Calculated properties

HfTi2Si3 (space group C2, No. 5)
functional: DFT-r2SCAN
volume: 15.5 Å³/atom

Nb6Ta4MoTi (space group Imm2, No. 44)
functional: DFT-r2SCAN
volume: 17.7 Å³/atom